Mg4Se3S in R3m, (11-20) surface by RPBE -> adsorption energy of atomic hydrogen at the GGA-RPBE level 1.91 eV